Computed values

According to DFT (LDA), Ta5Al (C2/m) (at 3 GPa) has a density of states N(E) averaged over approximately E_F ± 0.2 eV of 0.829 states/eV per atom.
At the N12 level, C2H8AtN (C2/m) shows a direction-averaged optical dielectric constant of 3.023 and a directionally averaged long-wavelength refractive index of 1.739.
At the DFT (PBEsol) level, PbNbF6 (Fm-3m) shows a G_VRH of 13.64 GPa, a polycrystalline Young's modulus (Hill) of 37.64 GPa, an elastic stiffness coefficient c11 of 125.8 GPa, an elastic stiffness coefficient c12 of 15.61 GPa, an elastic stiffness coefficient c44 of 2.36 GPa and an isotropic Poisson ratio (VRH) of 0.380.
At the DFT (PBEsol) level, NaPb3Ta2O9 (P-3m1) shows a V/N of 13.7 Å³ per atom.
At the MACE-MPA-0 (machine-learned potential) level, Ti5Cu4Al (P4/mmm) shows an elastic stiffness coefficient c44 of 79.24 GPa, an isotropic Poisson ratio (VRH) of 0.358, a polycrystalline P-wave velocity of 5.363 km/s, a polycrystalline shear wave velocity of 2.521 km/s and a Θ_D (elastic) of 344.1 K.
At the DFT (PBEsol) level, Sc3As2Se (P-3m1) (+1.5% uniaxial strain along [11-20]) shows a V/N of 20.0 Å³ per atom.
In experiments on unstrained Nb3B4 (Immm), the band gap is 0 eV (metallic, no gap). According to DFT (PBEsol), Nb3B4 (Immm) (+2% biaxial strain in the (100) plane) has a calculated bandgap energy of 0.00 eV.
According to DFT (PBEsol), Y6Ag4AlGa (C2/m) has a density of states N(E) averaged over approximately E_F ± 0.4 eV of 0.848 states/eV per atom.
At the SOGGA level, Ca2Rh3Zn (R-3m) (+1% uniaxial strain along [0001]) shows a V/N of 17.3 Å³ per atom.
According to MACE-MPA-0 (machine-learned potential), D022 VAl3 (I4/mmm) (+2% biaxial strain in the (110) plane) has a V/N of 14.7 Å³ per atom.
At the HSE06+BSE level, ZnN4H8Cl2 (C2/m) shows a binding energy of the lowest Q = 0 exciton of 0.912 eV, a first bright exciton energy E_X of 5.792 eV, a threshold energy for strong absorption (10 per micrometer) of 5.674 eV, a reflectivity at 589 nm of 8.367 % and a refractive index at 589 nm of 1.814.
According to DFT (PBEsol), ScFe3B2 (P6/mmm) (remark: without LO-TO splitting) has a highest phonon wavenumber at q = 0 (without LO–TO splitting) of 691 1/cm.
At the r2SCAN+rVV10 level, Zr2Hf2PtSe10 (P3m1) (+1.5% uniaxial strain along [11-20]) shows an average transverse strain of -0.351 %.
At the DFT (r2SCAN) level, MgZn2O3 (P3m1) (+1.2% uniaxial strain along [11-20]) shows a lowest zone-center optical phonon frequency (negative if imaginary) of 57.26 1/cm, a direction-averaged optical dielectric constant of 3.723 and a directionally averaged long-wavelength refractive index of 1.929.
At the DFT (r2SCAN) level, SrFeSn2Ge (I4mm) shows a ΔE_f of -0.20 eV per atom.
At the PET-MAD-S 1.6 (machine-learned potential) level, Ca2OPo (P4/nmm) (remark: without LO-TO splitting) shows a highest phonon wavenumber at q = 0 (without LO–TO splitting) of 411 1/cm.